{"formula": "BaSrSi", "sg": "F-43m", "xc": "LDA", "energy of formation [eV/atom]": -0.38}
{"formula": "tetragonal LaAuZn2In", "sg": "I-4m2, No. 119", "case": "Mg atom occupying an In lattice site (Mg_In), site fraction 1/5", "xc": "HSE06", "density of states within about 0.4 eV of the Fermi level [states/eV per atom]": 0.536}
{"formula": "orthorhombic Ca3CrN3 (001) surface", "sg": "Cmcm, No. 63", "case": "thickness t = 7.5 Å", "xc": "LDA", "density of states within about 0.2 eV of the Fermi level [states/eV per atom]": 0.303, "spin polarisation near the Fermi level [%]": 54.49, "largest spin moment on one atom [μB]": 0.884}
{"formula": "tetragonal Ta4Nb5", "sg": "I4/mmm, No. 139", "xc": "HSE06", "computed band gap [eV]": 0.00}
{"formula": "tetragonal TiWRu3Co3", "sg": "P-4m2, No. 115", "case": "Mg atom occupying a Ti lattice site (Mg_Ti), site fraction 1/4", "xc": "HISS", "density of states within about 0.4 eV of the Fermi level [states/eV per atom]": 0.600}
{"formula": "triclinic BaIrO5 (001) surface", "sg": "P-1, No. 2", "case": "thickness t = 13.2 Å", "xc": "r2SCAN+D3(BJ)", "surface energy [J/m2]": 0.57}
{"formula": "trigonal ordered Cd0.25Zn0.75Se0.5Te0.5 (11-20) surface", "sg": "P3m1, No. 156", "case": "thickness t = 8.4 Å", "xc": "r2SCAN", "ionization energy [eV]": 5.72}
{"formula": "orthorhombic WMo2Ru5", "sg": "Fmm2, No. 42", "case": "neutral Ru-on-Mo antisite defect (Ru_Mo), supercell size: 32 atoms", "xc": "HSE12s", "density of states within about 0.4 eV of the Fermi level [states/eV per atom]": 0.608}
{"formula": "ordered W0.4Mo0.6S1.8Se0.2", "case": "neutral vacancy on the S sublattice (V_S) (site 8 of 9) in a sheet, 30-atom supercell, elemental reference states", "xc": "PBEsol", "defect formation energy [eV]": 2.97}
{"formula": "trigonal ordered PtS0.25Se0.5Te1.25", "sg": "P3m1, No. 156", "case": "neutral vacancy on the Se sublattice (V_Se) (site 2 of 2), supercell size: 36 atoms", "xc": "mBEEF", "density of states within about 0.4 eV of the Fermi level [states/eV per atom]": 0.379}
{"formula": "Nb2CN", "sg": "P-6m2", "case": "neutral N-on-C antisite, 32-atom cell", "xc": "vdW-DF-C09", "density of states within about 0.4 eV of the Fermi level [states/eV per atom]": 0.384}
{"formula": "orthorhombic Pb3CdSSe3", "sg": "Imm2, No. 44", "case": "nanosheet, 1-layer slab", "xc": "HLE17", "remark": "doubtful", "electron affinity [eV]": 3.99}
{"formula": "monoclinic Co5Ga3Sn2", "sg": "P2_1/m, No. 11", "case": "neutral Co-on-Sn antisite defect (Co_Sn) (11-fold site), 40-atom supercell, elemental reference states", "xc": "r2SCAN", "remark": "doubtful: the cells may be in different spin or electronic states, so their differences needn't come from the stated change", "defect formation energy [eV]": -0.92}
{"formula": "η-AuSn4", "sg": "Ccce, No. 68", "xc": "r2SCAN", "density of states within about 0.4 eV of the Fermi level [states/eV per atom]": 0.387}
{"formula": "monoclinic Cu3AgIn4Te8", "sg": "Cm, No. 8", "xc": "PBEsol", "density of states within about 0.4 eV of the Fermi level [states/eV per atom]": 0.130, "energy of mixing from AgInTe2 and CuInTe2 in the Pmn21 structure [meV/atom]": 1.732}
{"formula": "rhombohedral ordered PbS0.25Se0.25Te0.5", "sg": "R-3m, No. 166", "case": "neutral Te-on-Pb antisite defect (Te_Pb) (next to 3 Se and 3 Te), 32-atom supercell, elemental reference states", "xc": "MACE-MPA-0 (machine-learned potential)", "defect formation energy [eV]": 1.72}
{"formula": "tetragonal ordered CdS0.75Te0.25", "sg": "P-4m2, No. 115", "case": "neutral vacancy on the Cd sublattice (V_Cd) (next to 2 S and 2 Te), 32-atom supercell, elemental reference states", "xc": "PBEsol", "remark": "doubtful", "defect formation energy [eV]": 2.53}
{"formula": "ordered In0.75Ga0.25Te0.125Se0.875", "case": "Hg atom occupying an In lattice site (Hg_In) (site 3 of 6) in a sheet, site fraction 1/12", "xc": "r2SCAN", "lattice constant a [Å]": 4.029, "lattice constant b [Å]": 13.97, "height between the outermost atoms [Å]": 5.402, "mean distance from the doped site to its 4 nearest neighbours [Å]": 2.732, "change in area per atom [%]": 1.040}
{"formula": "tetragonal CaFe2Si2", "sg": "I4/mmm, No. 139", "xc": "PBEsol+DMFT", "computed band gap [eV]": 0.00}
{"formula": "trigonal NbMo2CrN4", "sg": "P3m1, No. 156", "xc": "HSE12", "density of states within about 0.4 eV of the Fermi level [states/eV per atom]": 0.343}
{"formula": "SrTiVO5", "sg": "C2/c", "xc": "PBEsol+DMFT", "largest lasting moment of a d shell in the paramagnet [μB]": 0.929, "largest instantaneous moment of a d shell [μB]": 1.573}
{"formula": "tetragonal Nb5WMn4 (101) surface", "sg": "P4/mmm, No. 123", "case": "thickness t = 9.0 Å", "xc": "PET-OMat-S (machine-learned potential)", "surface energy [J/m2]": 2.80}
{"formula": "monoclinic CdGa4Sb4S", "sg": "Cm, No. 8", "xc": "r2SCANh", "computed band gap [eV]": 0.80}
{"formula": "Cu2TlAlS4", "sg": "I-4", "xc": "HSE06", "energy of formation [eV/atom]": -0.62}